First-principles data

We ran DFT (r2SCAN) on Zn2InSn2 (space group No. 127) and found that its modulus of the indium nuclear quadrupole coupling e²Qq/h is 125 MHz, its In NQR frequency ν_NQR (highest line) is 20.9 MHz, its principal EFG component V_zz at the Sn site is 7.64 ×10²¹ V/m² and its EFG asymmetry parameter η at the Sn site is 0.26.
We ran r2SCAN+rVV10 on RbK3Na2Cl6 (space group No. 12) and found that its modulus of the sodium nuclear quadrupole coupling e²Qq/h is 0.487 MHz and its Na NQR frequency ν_NQR (highest line) is 0.252 MHz.